Calculated properties

formula & space group & system & functional & result \\
\hline
K2PdF6 (potassium hexafluoropalladate(IV)) & Fm-3m, #225 & - & DD-PBE0 & calculated smallest valence-to-conduction band gap at the same k-point 7.827 eV \\
Sn3S3Se2Te & P3m1 & -0.8% biaxial strain in the (0001) plane & rev-vdW-DF2 & calculated band gap 0.00 eV \\